DFT results

r2SCAN run on Mn3Si4 in I4/mmm, no. 139 finished: interband ε2 at 3 eV = 13, interband ε2 at 5 eV = 15
r2SCAN run on V2Cr3Ge in P63/mmc finished: interband ε2 at 0.5 eV = 75, interband ε2 at 0.75 eV = 56, interband ε2 at 1 eV = 60, interband ε2 at 1.25 eV = 53, interband ε2 at 1.5 eV = 45, interband ε2 at 2 eV = 32
r2SCAN run on Ca3Pt6SiB2 in R-3m, no. 166 finished: interband ε2 at 3 eV = 9.8, interband ε2 at 5 eV = 6.5
r2SCAN run on Sc5Rh6Zn in Immm finished: interband ε2 at 3 eV = 8.4, interband ε2 at 5 eV = 15
r2SCAN+rVV10 run on SnGeSe3 in P-31m, no. 162 finished: interband ε2 at 0.5 eV = 11, interband ε2 at 0.75 eV = 2.0, interband ε2 at 1 eV = 0.10, interband ε2 at 1.25 eV = 1.1, interband ε2 at 1.5 eV = 2.9, interband ε2 at 2 eV = 7.0
r2SCAN run on Pa4OsRh3 in Pmm2 finished: interband ε2 at 3 eV = 24, interband ε2 at 5 eV = 13
r2SCAN run on Ba2CuAu6Sn in C2/m, no. 12 finished: interband ε2 at 0.5 eV = 65, interband ε2 at 0.75 eV = 39, interband ε2 at 1 eV = 29, interband ε2 at 1.25 eV = 24, interband ε2 at 1.5 eV = 18, interband ε2 at 2 eV = 15
r2SCAN run on Pt3Zn7 in C2/m, no. 12 finished: interband ε2 at 0.5 eV = 101, interband ε2 at 0.75 eV = 48, interband ε2 at 1 eV = 27, interband ε2 at 1.25 eV = 16, interband ε2 at 1.5 eV = 13, interband ε2 at 2 eV = 9.2
r2SCAN run on AgZn3 in Imm2, no. 44 finished: interband ε2 at 0.5 eV = 35, interband ε2 at 0.75 eV = 15, interband ε2 at 1 eV = 12, interband ε2 at 1.25 eV = 8.6, interband ε2 at 1.5 eV = 12, interband ε2 at 2 eV = 28
r2SCAN run on TiRuGa in I4mm, no. 107 finished: interband ε2 at 3 eV = 23, interband ε2 at 5 eV = 12
r2SCAN run on YZn10Al2 in Fmmm, no. 69 finished: interband ε2 at 3 eV = 19, interband ε2 at 5 eV = 4.2
r2SCAN run on MgFe3Rh4 in R-3m finished: interband ε2 at 3 eV = 20, interband ε2 at 5 eV = 5.9
r2SCAN run on Ca4MgPt in F-43m finished: interband ε2 at 0.5 eV = 99, interband ε2 at 0.75 eV = 41, interband ε2 at 1 eV = 21, interband ε2 at 1.25 eV = 17, interband ε2 at 1.5 eV = 16, interband ε2 at 2 eV = 7.4
r2SCAN run on YMnAl2 in Cmcm, no. 63 finished: interband ε2 at 3 eV = 11, interband ε2 at 5 eV = 8.6
r2SCAN run on Ni6RhPd in P4/mmm finished: interband ε2 at 0.5 eV = 88, interband ε2 at 0.75 eV = 41, interband ε2 at 1 eV = 39, interband ε2 at 1.25 eV = 37, interband ε2 at 1.5 eV = 32, interband ε2 at 2 eV = 25
r2SCAN run on HfTiMnIr in F-43m, no. 216 finished: interband ε2 at 0.5 eV = 31, interband ε2 at 0.75 eV = 18, interband ε2 at 1 eV = 19, interband ε2 at 1.25 eV = 23, interband ε2 at 1.5 eV = 26, interband ε2 at 2 eV = 31
r2SCAN run on ScPd3In2 in P-3m1, no. 164 finished: interband ε2 at 3 eV = 11, interband ε2 at 5 eV = 8.5
r2SCAN run on Hf2SnP in R3m, no. 160 finished: interband ε2 at 0.5 eV = 45, interband ε2 at 0.75 eV = 33, interband ε2 at 1 eV = 25, interband ε2 at 1.25 eV = 20, interband ε2 at 1.5 eV = 18, interband ε2 at 2 eV = 18
r2SCAN run on Fe3NiN in Pm-3m finished: interband ε2 at 0.5 eV = 53, interband ε2 at 0.75 eV = 33, interband ε2 at 1 eV = 27, interband ε2 at 1.25 eV = 20, interband ε2 at 1.5 eV = 20, interband ε2 at 2 eV = 15
r2SCAN run on FeSn2 in Fm-3m, no. 225 finished: interband ε2 at 3 eV = 23, interband ε2 at 5 eV = 5.4
r2SCAN run on ScIr2B2 in I4/mmm, no. 139 finished: interband ε2 at 0.5 eV = 22, interband ε2 at 0.75 eV = 32, interband ε2 at 1 eV = 19, interband ε2 at 1.25 eV = 15, interband ε2 at 1.5 eV = 16, interband ε2 at 2 eV = 12
r2SCAN run on Sc3HfRh4 in R-3m, no. 166 finished: interband ε2 at 0.5 eV = 51, interband ε2 at 0.75 eV = 25, interband ε2 at 1 eV = 21, interband ε2 at 1.25 eV = 18, interband ε2 at 1.5 eV = 16, interband ε2 at 2 eV = 10
r2SCAN run on Ag2InGa2 in C2/m, no. 12 finished: interband ε2 at 3 eV = 8.0, interband ε2 at 5 eV = 3.0
r2SCAN+U run on Cr2ZrTaO8 in Cmmm finished: interband ε2 at 0.5 eV = 2.4, interband ε2 at 0.75 eV = 4.2, interband ε2 at 1 eV = 1.7, interband ε2 at 1.25 eV = 0.68, interband ε2 at 1.5 eV = 1.0, interband ε2 at 2 eV = 0.35